1. Br6Cs2HgSn (Fm-3m, no. 225), neutral point defect Sn_{i}, 40-atom cell: BLYP (remark: doubtful: the moment doesn't fit the electron count, so bands are partly filled on this k-mesh) net spin magnetization integrated over the cell 1 μB, maximum local spin moment 0.333 μB